RbCu2AuS2 (#12) / r²SCAN with spin–orbit coupling / r2SCAN gap with the coupling 1.36 eV
ilmenite cadmium metastannate / r²SCAN with spin–orbit coupling / r2SCAN gap with the coupling 1.80 eV [experimental value: band gap 3.07 eV (ilmenite)]
ZnSiP (#12) / r²SCAN with spin–orbit coupling / r2SCAN gap with the coupling 0.19 eV
Li2TlTaS4 (I-42m) / r²SCAN with spin–orbit coupling / r2SCAN gap with the coupling 2.28 eV
MgHg2CdS4 (#121) / r²SCAN with spin–orbit coupling / r2SCAN gap with the coupling 1.14 eV
PtGeSe4 (#12) / r²SCAN with spin–orbit coupling / r2SCAN gap with the coupling 0.68 eV
Cs3KAu2Bi2 (#6) / r²SCAN with spin–orbit coupling / r2SCAN gap with the coupling 1.10 eV
SrPbI4 (#10) / r²SCAN with spin–orbit coupling / r2SCAN gap with the coupling 2.55 eV